Relaxed structures from a DFT study of these cases:
- an N vacancy with added F near the interface of SiO2 on GaN(1-100)
- an N vacancy near the interface of SiO2 on GaN(1-100)

They can include metastable forms and reference structures, such as a clean host or a free molecule. Learned potentials proposed many of the starting structures, and made any amorphous part.

A periodic cell (FGa80H4N79O70Si35, charge +1, net moment 1 μB), relaxed in r2SCAN:
269
Lattice="12.7344 0 0 0 10.3688 0 -0.7418 0.9081 25.2844" pbc="T T T"
N 10.891 4.7 0.424
Ga 10.909 2.726 0.581
N 4.574 4.843 0.617
Ga 10.936 7.932 0.631
Ga 1.397 8.042 0.604
N 10.859 9.884 0.622
N 1.471 10.031 0.589
Ga 1.407 2.796 0.665
N 7.712 4.611 0.695
N 1.397 4.749 0.657
Ga 7.745 8.016 0.67
Ga 4.598 2.886 0.785
Ga 4.554 8.065 0.788
N 4.627 10.018 0.81
Ga 7.738 2.698 0.931
N 7.704 9.984 0.885
Ga 12.524 0.237 1.473
Ga 9.336 5.363 1.539
Ga 12.484 5.424 1.46
N 12.517 2.187 1.56
Ga 6.17 5.43 1.639
Ga 2.97 5.482 1.579
N 9.345 7.311 1.612
N 12.549 7.375 1.577
Ga 9.354 0.209 1.699
Ga 2.992 0.286 1.674
N 2.986 2.236 1.667
N 9.41 2.153 1.715
N 2.927 7.423 1.664
N 6.165 7.373 1.665
Ga 6.155 0.269 1.815
N 6.116 2.207 1.818
N 12.509 4.788 3.341
Ga 12.515 2.826 3.396
N 2.975 4.814 3.425
N 9.35 4.776 3.413
Ga 9.353 7.974 3.443
Ga 12.533 8.011 3.404
N 12.531 9.974 3.358
Ga 9.377 2.824 3.504
Ga 2.971 2.859 3.483
N 6.156 4.805 3.484
Ga 2.947 8.03 3.485
Ga 6.165 8.004 3.496
N 9.356 9.931 3.508
N 2.972 9.986 3.486
Ga 6.154 2.857 3.588
N 6.154 9.952 3.593
Ga 1.356 0.256 4.345
Ga 1.355 5.434 4.321
Ga 10.949 5.424 4.328
Ga 7.774 0.234 4.428
Ga 10.966 0.229 4.355
Ga 4.547 0.255 4.433
N 1.361 2.211 4.365
N 4.542 2.208 4.444
N 7.779 2.192 4.436
N 10.967 2.184 4.399
Ga 4.551 5.448 4.384
Ga 7.771 5.427 4.375
N 1.358 7.385 4.394
N 4.549 7.393 4.405
N 7.765 7.37 4.403
N 10.958 7.372 4.372
Ga 1.367 2.845 6.196
Ga 10.945 2.839 6.216
N 1.367 4.8 6.183
N 4.565 4.805 6.232
N 7.765 4.794 6.226
N 10.94 4.793 6.191
Ga 1.375 8.027 6.219
Ga 4.56 8.028 6.235
Ga 7.756 8.02 6.228
Ga 10.955 8.018 6.203
N 1.372 9.982 6.195
N 10.951 9.971 6.206
Ga 7.77 2.841 6.252
Ga 4.56 2.852 6.253
N 4.554 9.977 6.256
N 7.761 9.97 6.259
Ga 2.955 0.255 7.127
N -0.211 2.202 7.144
N 2.955 2.208 7.131
Ga 2.956 5.441 7.117
Ga 6.17 5.439 7.139
Ga 9.361 5.429 7.136
Ga 12.521 5.437 7.124
N 9.363 7.381 7.131
Ga -0.204 10.616 7.124
Ga 6.156 10.62 7.14
Ga 9.363 10.619 7.128
N 6.168 2.208 7.156
N 9.362 2.205 7.173
N -0.199 7.388 7.175
N 2.964 7.392 7.162
N 6.155 7.39 7.16
Ga 2.973 2.853 8.944
Ga 9.348 8.035 8.939
Ga -0.218 2.854 8.957
Ga 6.172 2.858 8.976
Ga 9.342 2.853 9.002
N -0.22 4.807 8.985
N 2.958 4.806 8.965
N 6.177 4.811 8.993
N 9.359 4.8 8.995
Ga -0.179 8.028 9.008
Ga 2.986 8.042 8.992
Ga 6.15 8.033 8.991
N -0.207 9.977 8.969
N 2.964 9.986 8.962
N 6.15 9.982 8.971
N 9.349 9.988 8.971
N 1.376 2.198 9.841
N 4.572 2.205 9.857
N 7.748 2.232 9.949
N 10.939 2.223 9.93
Ga 7.776 5.427 9.928
Ga 10.935 5.417 9.941
Ga 1.372 5.455 9.889
Ga 4.56 5.457 9.865
N 7.773 7.381 9.868
N 10.939 7.372 9.899
Ga 1.385 10.608 9.88
Ga 4.554 10.614 9.882
Ga 7.737 10.644 9.859
Ga 10.943 10.643 9.858
N 1.423 7.399 9.984
N 4.552 7.407 9.962
Ga 1.401 2.828 11.629
Ga 10.868 8.1 11.649
Ga 4.567 2.869 11.652
N 1.362 4.83 11.725
N 4.556 4.828 11.679
Ga 7.771 8.056 11.651
N 1.408 9.975 11.712
N 4.534 9.98 11.705
N 7.715 9.998 11.665
N 10.915 10.009 11.695
Ga 10.941 2.813 11.772
Ga 7.718 2.87 11.801
N 7.806 4.814 11.804
N 10.912 4.795 11.818
Ga 4.57 8.047 11.818
Ga 1.454 8.061 11.852
N 2.977 2.241 12.523
N -0.148 2.088 12.616
Ga 6.148 5.407 12.641
N 6.239 7.36 12.6
Ga -0.202 10.473 12.646
Ga 9.293 10.625 12.589
N 6.104 2.174 12.715
N 9.335 2.179 12.651
Ga 2.99 5.431 12.674
N 9.367 7.462 12.701
Ga 2.98 10.63 12.706
Ga 6.126 10.578 12.652
Ga -0.204 5.082 12.779
Ga 9.351 5.463 12.846
N 3.063 7.391 13.087
H 9.357 2.452 13.637
F 12.227 6.811 13.712
O -0.244 9.318 14.112
Si 2.921 2.866 14.172
O 2.837 4.454 14.171
O 6 4.456 14.178
Si 6.306 7.995 14.246
O 6.045 9.569 14.175
O 9.139 9.832 14.191
H 2.862 10.266 14.17
Si 0.075 2.602 14.281
Si 5.793 2.88 14.325
O -0.213 4.176 14.329
Si 9.152 8.242 14.306
O 9.501 5.118 14.628
O 1.57 2.217 14.792
O 4.313 2.387 14.821
O 5.14 7.097 14.921
Si 3.569 7.531 14.901
O 7.76 7.638 14.884
Si 11.978 8.028 14.867
O 11.746 1.694 15.086
O 10.426 7.858 15.209
O 6.745 2.225 15.413
O 3.67 8.97 15.685
O 2.744 6.534 15.871
O 0.031 7.409 16.076
Si 9.44 4.696 16.188
O 10.395 3.418 16.439
Si 11.38 2.182 16.593
O 7.97 4.174 16.588
Si 7.303 2.736 16.843
O 8.234 1.474 17.161
O 0.024 2.661 17.271
O 9.843 5.793 17.309
Si 3.897 9.219 17.295
O 10.759 0.961 17.431
Si 2.774 6.477 17.52
Si 0.085 7.671 17.682
O 0.357 9.265 17.741
O 2.785 10.344 17.656
O 3.657 7.757 17.962
O 5.286 9.679 18.009
O 6.285 2.981 18.052
O 3.435 5.14 18.131
O 1.281 6.675 18.122
Si 9.337 1.026 18.211
O 11.478 7.371 18.491
Si 1.474 10.082 18.568
Si 10.137 6.497 18.735
Si 0.432 2.567 18.834
O 9.01 9.95 18.769
O 1.598 3.605 19.082
O 0.911 1.073 19.177
O 8.882 7.424 19.16
O 9.397 2.184 19.342
O 4.108 2.803 19.309
Si 3.101 4.06 19.31
Si 5.699 2.576 19.497
Si 5.64 9.87 19.614
O 11.913 2.962 19.747
O 1.881 9.066 19.722
O 6.046 1.046 19.836
Si 8.543 8.847 19.839
O 10.434 5.531 20.011
O 6.935 8.982 20.054
Si 10.593 2.347 20.43
O 4.341 9.58 20.559
O 6.312 3.445 20.725
O 3.185 4.674 20.791
O 10.942 0.853 20.902
O 3.319 7.235 20.874
Si 2.951 8.787 20.875
O 8.167 5.266 21.202
O 5.505 5.876 21.221
O 9.444 9.054 21.189
Si 9.759 4.997 21.389
O 10.074 3.409 21.524
Si 3.903 5.904 21.512
Si 6.665 4.786 21.551
O 12.079 8.946 21.777
Si 10.734 9.871 21.771
O 2.088 9.117 22.188
O 10.361 5.688 22.754
Si 0.593 9.261 22.801
O 3.492 5.811 23.087
O 0.321 10.85 23.111
O 6.637 4.672 23.175
O 10.531 10.422 23.272
O 2.637 0.9 23.826
O 8.22 11.041 23.801
O 8.269 6.575 23.927
O 5.437 11.081 23.87
Si 9.874 6.445 24.111
O 5.633 6.841 24.137
Si 1.101 1.284 24.245
Si 6.886 5.85 24.247
O 0.541 8.402 24.165
Si 9.755 1.031 24.259
O 0.784 2.847 24.349
O 10.104 2.596 24.353
Si 4.039 6.635 24.355
O 10.43 7.913 24.351
H 7.073 8.728 24.448
Si 6.872 1.173 24.526
Si 4.039 1.311 24.483
O 4.088 2.906 24.528
O 3.47 8.112 24.507
O 6.981 2.745 24.651
H 0.684 6.003 24.978

A periodic cell (FGa80H4N79O70Si35, charge +2), relaxed in r2SCAN:
269
Lattice="12.7344 0 0 0 10.3688 0 -0.7418 0.9081 25.2844" pbc="T T T"
N 10.891 4.702 0.424
Ga 10.908 2.728 0.581
N 4.572 4.841 0.619
Ga 10.936 7.935 0.633
Ga 1.395 8.043 0.601
N 10.857 9.887 0.631
N 1.467 10.032 0.592
Ga 1.406 2.796 0.666
N 7.711 4.613 0.696
N 1.396 4.749 0.66
Ga 7.743 8.017 0.675
Ga 4.595 2.885 0.785
Ga 4.551 8.064 0.787
N 4.624 10.017 0.816
Ga 7.735 2.7 0.931
N 7.702 9.984 0.892
Ga 12.523 0.24 1.472
Ga 9.336 5.365 1.535
Ga 12.482 5.426 1.456
N 12.515 2.189 1.565
Ga 6.169 5.429 1.636
Ga 2.969 5.483 1.578
N 9.346 7.312 1.618
N 12.549 7.377 1.583
Ga 9.351 0.211 1.702
Ga 2.989 0.285 1.674
N 2.983 2.236 1.673
N 9.409 2.155 1.719
N 2.924 7.423 1.669
N 6.162 7.372 1.671
Ga 6.152 0.269 1.817
N 6.114 2.207 1.823
N 12.508 4.79 3.346
Ga 12.514 2.828 3.395
N 2.973 4.816 3.43
N 9.35 4.779 3.418
Ga 9.355 7.976 3.444
Ga 12.533 8.014 3.405
N 12.53 9.977 3.366
Ga 9.376 2.827 3.504
Ga 2.97 2.861 3.483
N 6.154 4.807 3.489
Ga 2.944 8.032 3.485
Ga 6.162 8.006 3.496
N 9.356 9.933 3.516
N 2.97 9.988 3.493
Ga 6.152 2.858 3.588
N 6.153 9.953 3.601
Ga 1.355 0.259 4.346
Ga 1.354 5.436 4.32
Ga 10.949 5.426 4.327
Ga 7.774 0.237 4.429
Ga 10.966 0.232 4.356
Ga 4.545 0.257 4.434
N 1.359 2.214 4.374
N 7.779 2.194 4.442
N 10.966 2.188 4.407
Ga 4.549 5.45 4.382
Ga 7.77 5.428 4.371
N 1.357 7.387 4.408
N 4.545 7.394 4.415
N 7.765 7.372 4.407
N 10.962 7.376 4.384
N 4.54 2.21 4.452
Ga 1.367 2.85 6.197
Ga 10.946 2.844 6.217
N 1.365 4.805 6.193
N 4.562 4.808 6.239
N 7.765 4.797 6.231
N 10.943 4.799 6.201
Ga 1.372 8.034 6.224
Ga 4.557 8.032 6.235
Ga 7.756 8.024 6.222
Ga 10.961 8.024 6.207
N 1.371 9.987 6.207
N 10.953 9.976 6.218
Ga 7.769 2.844 6.251
Ga 4.558 2.856 6.253
N 4.553 9.98 6.266
N 7.762 9.973 6.269
Ga -0.203 0.256 7.126
Ga 2.955 0.262 7.129
Ga 6.156 0.256 7.14
Ga 9.363 0.257 7.128
N 2.954 2.213 7.143
Ga 2.954 5.442 7.119
Ga 6.168 5.441 7.134
Ga 9.36 5.43 7.131
Ga 12.522 5.444 7.129
N 9.366 7.382 7.135
N -0.211 2.209 7.158
N 6.167 2.212 7.163
N 9.362 2.21 7.182
N -0.194 7.396 7.209
N 2.957 7.396 7.184
N 6.154 7.392 7.161
Ga 2.974 2.862 8.948
Ga 9.338 8.041 8.921
Ga -0.217 2.865 8.962
Ga 6.171 2.861 8.976
Ga 9.338 2.86 9.002
N -0.217 4.822 9.002
N 2.954 4.819 8.979
N 6.175 4.815 8.995
N 9.359 4.809 9.002
Ga 2.994 8.049 8.994
Ga 6.152 8.041 8.977
Ga -0.174 8.05 9.031
N -0.204 9.99 8.988
N 2.964 9.989 8.978
N 6.152 9.987 8.982
N 9.354 9.991 8.986
N 1.376 2.208 9.857
N 4.57 2.211 9.867
N 10.938 2.234 9.942
Ga 7.77 5.428 9.925
Ga 10.932 5.413 9.947
Ga 1.374 5.456 9.906
Ga 4.563 5.458 9.866
N 7.772 7.387 9.87
N 10.952 7.378 9.933
Ga 1.388 10.626 9.883
Ga 4.559 10.624 9.887
Ga 7.738 10.652 9.864
Ga 10.945 10.662 9.859
N 7.748 2.235 9.956
N 4.557 7.413 9.971
N 1.418 7.412 10.074
Ga 1.4 2.841 11.639
Ga 7.729 8.066 11.645
Ga 10.646 8.163 11.587
Ga 4.569 2.874 11.657
N 1.358 4.842 11.742
N 4.558 4.832 11.684
N 1.414 9.978 11.734
N 4.535 9.986 11.719
N 7.721 10.007 11.681
N 10.918 10.012 11.715
Ga 10.935 2.822 11.779
Ga 7.71 2.869 11.803
N 7.793 4.811 11.8
N 10.904 4.805 11.827
Ga 1.764 8.137 11.832
Ga 4.634 8.055 11.814
N 2.975 2.257 12.537
N -0.149 2.108 12.627
N 6.246 7.355 12.623
Ga 9.283 10.647 12.626
N 6.099 2.178 12.723
N 9.331 2.192 12.669
Ga 2.997 5.415 12.677
Ga 6.148 5.397 12.654
N 9.309 7.448 12.694
Ga -0.197 10.501 12.665
Ga 6.13 10.591 12.67
Ga 3.002 10.669 12.74
Ga -0.213 5.077 12.781
Ga 9.327 5.442 12.844
N 3.088 7.387 13.092
F -0.359 7.02 13.377
H 9.354 2.477 13.651
O -0.188 9.389 14.141
Si 2.917 2.88 14.193
O 2.836 4.467 14.183
O 5.992 4.453 14.19
O 6.066 9.57 14.184
O 9.181 9.815 14.211
H 2.868 10.264 14.191
Si 0.064 2.63 14.302
Si 5.788 2.876 14.341
O -0.223 4.211 14.345
Si 6.329 7.999 14.272
Si 9.166 8.226 14.304
O 9.46 5.111 14.618
O 1.56 2.24 14.803
O 4.305 2.388 14.832
Si 12.047 8.044 14.787
O 5.165 7.091 14.931
Si 3.599 7.525 14.935
O 7.782 7.64 14.911
O 11.731 1.71 15.079
O 10.502 7.781 15.083
O 6.735 2.199 15.414
O 3.684 8.964 15.697
O 2.786 6.5 15.87
O 0.079 7.318 15.949
Si 9.392 4.683 16.181
O 10.343 3.4 16.408
Si 11.348 2.184 16.591
O 7.923 4.163 16.574
Si 7.287 2.713 16.851
O 8.233 1.462 17.157
O -0.023 2.701 17.266
O 9.796 5.782 17.29
Si 3.906 9.203 17.318
O 10.749 0.946 17.419
Si 2.798 6.432 17.524
Si 0.106 7.596 17.577
O 0.41 9.183 17.616
O 2.797 10.328 17.67
O 3.652 7.732 17.964
O 5.302 9.653 18.012
O 6.273 2.946 18.062
O 3.452 5.1 18.144
O 1.278 6.599 18.06
Si 9.334 1.029 18.219
O 11.487 7.332 18.375
Si 1.452 10.028 18.523
Si 10.136 6.495 18.705
Si 0.415 2.534 18.82
O 8.993 9.97 18.802
O 0.821 1.004 19.093
O 1.627 3.517 19.057
O 8.905 7.445 19.134
O 9.415 2.214 19.318
Si 3.106 4.019 19.327
O 4.127 2.778 19.358
Si 5.717 2.55 19.523
Si 5.64 9.845 19.624
O 1.841 9.024 19.695
O 11.933 2.948 19.773
O 6.06 1.016 19.854
Si 8.539 8.843 19.853
O 10.441 5.55 19.993
O 6.928 8.948 20.066
Si 10.59 2.357 20.435
O 4.312 9.562 20.529
O 6.353 3.424 20.733
O 3.142 4.661 20.797
O 10.899 0.857 20.913
O 3.302 7.218 20.868
Si 2.923 8.767 20.852
O 8.163 5.294 21.183
O 5.481 5.839 21.211
O 9.434 9.039 21.205
Si 9.756 5.02 21.373
O 10.065 3.431 21.513
Si 6.672 4.784 21.546
Si 3.882 5.885 21.511
O 12.068 8.953 21.775
Si 10.719 9.871 21.78
O 2.072 9.12 22.165
O 10.355 5.708 22.742
Si 0.584 9.266 22.796
O 3.482 5.805 23.089
O 0.317 10.856 23.109
O 6.659 4.676 23.17
O 10.529 10.417 23.285
O 2.634 0.892 23.831
O 8.217 11.041 23.809
O 8.269 6.59 23.937
O 5.434 11.076 23.876
Si 9.874 6.452 24.107
O 5.628 6.835 24.135
Si 1.098 1.285 24.244
Si 6.889 5.855 24.245
O 0.542 8.408 24.161
Si 9.752 1.032 24.264
O 10.103 2.596 24.356
O 0.785 2.847 24.353
Si 4.035 6.631 24.352
O 10.439 7.916 24.358
Si 6.868 1.173 24.529
Si 4.035 1.307 24.485
O 4.083 2.903 24.531
O 3.465 8.108 24.51
H 7.066 8.726 24.454
O 6.972 2.745 24.654
H 0.684 6.001 24.979

A periodic cell (FGa80H4N79O70Si35, charge +1, net moment 1 μB), relaxed in r2SCAN:
269
Lattice="12.7344 0 0 0 10.3688 0 -0.7418 0.9081 25.2844" pbc="T T T"
N 10.893 4.695 0.42
Ga 10.909 2.721 0.583
N 4.574 4.836 0.623
Ga 10.935 7.926 0.632
Ga 1.395 8.037 0.613
N 10.86 9.879 0.625
N 1.472 10.025 0.594
Ga 1.407 2.79 0.667
N 7.713 4.603 0.698
N 1.397 4.743 0.659
Ga 7.746 8.009 0.674
Ga 4.598 2.88 0.788
Ga 4.554 8.06 0.794
N 4.628 10.012 0.814
Ga 7.739 2.691 0.932
N 7.705 9.977 0.888
Ga 12.525 0.232 1.475
Ga 9.338 5.357 1.536
Ga 12.483 5.418 1.458
N 12.517 2.181 1.562
Ga 6.172 5.423 1.64
Ga 2.969 5.476 1.581
N 9.347 7.304 1.616
N 12.546 7.368 1.582
Ga 9.355 0.203 1.701
Ga 2.993 0.28 1.677
N 9.412 2.147 1.717
N 2.985 2.23 1.669
N 2.926 7.417 1.67
N 6.166 7.366 1.669
Ga 6.156 0.262 1.818
N 6.117 2.199 1.82
N 12.507 4.781 3.341
Ga 12.514 2.819 3.396
N 2.972 4.807 3.426
N 9.35 4.769 3.413
Ga 9.353 7.967 3.445
Ga 12.53 8.005 3.408
N 12.53 9.968 3.361
Ga 9.376 2.817 3.505
Ga 2.97 2.852 3.484
N 6.154 4.798 3.485
Ga 2.944 8.024 3.49
Ga 6.163 7.997 3.5
N 9.355 9.924 3.51
N 2.97 9.98 3.489
Ga 6.153 2.85 3.589
N 6.153 9.945 3.595
Ga 1.354 0.249 4.347
Ga 1.352 5.427 4.321
Ga 10.948 5.417 4.328
Ga 4.545 0.248 4.434
Ga 7.774 0.226 4.429
Ga 10.965 0.222 4.357
N 1.359 2.204 4.367
N 4.54 2.201 4.444
N 7.778 2.184 4.436
N 10.966 2.177 4.401
Ga 4.55 5.441 4.382
Ga 7.77 5.419 4.373
N 1.355 7.378 4.401
N 4.545 7.385 4.409
N 7.765 7.363 4.404
N 10.958 7.365 4.379
Ga 1.364 2.838 6.196
Ga 10.942 2.831 6.217
N 1.363 4.793 6.182
N 4.562 4.796 6.228
N 7.762 4.785 6.222
N 10.938 4.786 6.191
Ga 1.369 8.021 6.225
Ga 4.553 8.02 6.237
Ga 7.756 8.011 6.229
Ga 10.955 8.01 6.21
N 1.368 9.976 6.197
N 10.949 9.963 6.208
Ga 4.556 2.844 6.251
Ga 7.767 2.832 6.25
N 4.55 9.969 6.257
N 7.758 9.961 6.26
N 2.952 2.2 7.13
N 12.521 2.196 7.146
Ga 2.954 5.434 7.112
Ga 6.167 5.429 7.133
Ga 9.356 5.421 7.13
Ga 12.518 5.43 7.125
N 9.363 7.372 7.134
Ga -0.208 10.61 7.126
Ga 2.952 10.616 7.128
Ga 6.152 10.611 7.139
Ga 9.36 10.61 7.128
N 6.164 2.198 7.154
N 9.358 2.195 7.171
N -0.199 7.381 7.193
N 2.956 7.385 7.172
N 6.15 7.379 7.153
Ga 2.968 2.845 8.942
Ga 9.349 8.023 8.942
Ga -0.223 2.847 8.959
Ga 6.167 2.846 8.973
Ga 9.337 2.84 8.999
N -0.221 4.804 8.986
N 2.957 4.801 8.956
N 6.172 4.799 8.985
N 9.351 4.79 8.986
Ga -0.183 8.026 9.029
Ga 2.974 8.033 9.001
Ga 6.144 8.023 8.979
N -0.211 9.971 8.971
N 2.96 9.976 8.963
N 6.144 9.971 8.97
N 9.344 9.976 8.97
N 1.372 2.187 9.84
N 4.566 2.195 9.856
N 7.742 2.217 9.945
N 10.933 2.209 9.927
Ga 4.56 5.446 9.857
Ga 7.768 5.412 9.923
Ga 10.922 5.415 9.927
Ga 1.378 5.455 9.881
N 7.763 7.366 9.854
N 10.939 7.372 9.924
Ga 1.381 10.599 9.88
Ga 4.549 10.605 9.882
Ga 7.732 10.631 9.857
Ga 10.936 10.627 9.862
N 1.418 7.405 10.042
N 4.548 7.397 9.957
Ga 1.397 2.836 11.621
Ga 7.742 8.038 11.635
Ga 4.562 2.857 11.65
N 1.381 4.817 11.699
N 4.557 4.815 11.669
Ga 10.793 8.082 11.674
N 1.392 9.963 11.713
N 4.523 9.971 11.708
N 7.708 9.982 11.664
N 10.919 9.978 11.694
Ga 7.708 2.846 11.799
Ga 10.926 2.818 11.762
N 7.792 4.788 11.794
N 10.89 4.788 11.795
Ga 4.584 8.038 11.809
Ga 1.582 8.082 11.889
N 2.966 2.24 12.524
F -0.213 7.172 12.479
N -0.161 2.131 12.611
N 9.329 2.156 12.645
Ga 6.144 5.384 12.64
N 6.225 7.339 12.597
Ga 9.291 10.601 12.592
N 6.094 2.155 12.716
Ga -0.207 5.16 12.684
Ga 2.994 5.416 12.657
N 9.309 7.417 12.662
Ga -0.209 10.52 12.65
Ga 2.971 10.639 12.711
Ga 6.122 10.563 12.656
Ga 9.333 5.429 12.839
N 3.052 7.387 13.076
H 9.353 2.436 13.629
O -0.193 9.348 14.039
Si 2.916 2.878 14.171
O 5.998 4.434 14.178
O 2.88 4.468 14.167
Si 6.306 7.972 14.246
O 6.053 9.548 14.173
O 9.151 9.777 14.182
H 2.844 10.267 14.173
Si 0.053 2.713 14.26
Si 5.782 2.859 14.329
O -0.187 4.305 14.266
Si 9.163 8.176 14.275
O 9.484 5.045 14.61
O 1.535 2.287 14.78
O 4.297 2.371 14.821
O 5.121 7.086 14.908
Si 3.556 7.538 14.909
O 7.761 7.597 14.871
O 10.508 7.744 15.016
O 11.697 1.852 15.081
Si 11.777 8.758 15.342
O 6.729 2.194 15.415
O 3.677 8.976 15.687
O 2.715 6.542 15.859
O -0.008 7.646 16.07
Si 9.429 4.722 16.194
Si 11.407 2.265 16.629
O 10.466 3.542 16.574
O 7.976 4.139 16.568
Si 7.299 2.714 16.837
O 8.239 1.461 17.16
O 0.095 2.643 17.279
O 9.727 5.883 17.28
Si 3.859 9.227 17.306
O 10.775 1.033 17.44
Si 2.734 6.487 17.508
O 2.722 10.338 17.627
Si 0.05 7.71 17.693
O 0.283 9.298 17.938
O 6.279 2.976 18.041
O 3.622 7.76 17.958
O 3.404 5.154 18.119
O 1.238 6.685 18.091
O 5.23 9.695 18.051
Si 9.349 1.028 18.212
O 11.447 7.348 18.492
Si 1.473 10.115 18.637
Si 10.095 6.502 18.729
O 9.061 9.929 18.738
Si 0.448 2.592 18.86
O 1.567 3.672 19.143
O 8.858 7.423 19.209
O 0.974 1.128 19.255
O 4.084 2.814 19.272
Si 3.092 4.084 19.31
O 9.365 2.152 19.378
Si 5.675 2.595 19.484
Si 5.634 9.892 19.643
O 11.878 2.97 19.706
O 6.023 1.073 19.846
Si 8.557 8.871 19.841
O 1.955 9.114 19.767
O 10.401 5.501 19.979
O 6.953 9.031 20.05
Si 10.588 2.343 20.431
O 4.387 9.584 20.648
O 6.274 3.476 20.709
O 3.234 4.679 20.793
O 10.983 0.863 20.91
O 3.328 7.242 20.89
Si 2.989 8.799 20.932
O 8.165 5.251 21.215
O 5.526 5.916 21.242
O 9.452 9.089 21.19
Si 9.758 4.989 21.38
O 10.084 3.405 21.532
Si 3.924 5.916 21.523
Si 6.659 4.794 21.555
O 12.089 8.941 21.784
Si 10.753 9.882 21.773
O 2.101 9.099 22.235
O 10.364 5.696 22.739
Si 0.596 9.247 22.818
O 3.499 5.806 23.094
O 0.326 10.838 23.122
O 6.622 4.663 23.18
O 10.542 10.426 23.275
O 2.64 0.9 23.831
O 8.223 11.031 23.805
O 8.268 6.559 23.923
O 5.439 11.074 23.875
Si 9.874 6.44 24.103
Si 6.884 5.841 24.249
O 5.635 6.839 24.151
O 0.528 8.387 24.18
Si 9.758 1.027 24.262
Si 1.103 1.279 24.251
O 10.103 2.592 24.356
O 0.783 2.841 24.352
Si 4.041 6.629 24.363
O 10.421 7.911 24.35
Si 6.876 1.165 24.528
Si 4.043 1.306 24.487
O 4.095 2.902 24.532
O 3.469 8.105 24.517
H 7.08 8.72 24.452
O 6.988 2.736 24.653
H 0.685 5.998 24.979
